PBE+U gives triclinic Ba4SrV5O15 (P1) a mean atomic volume of 13.4 Å^3/atom.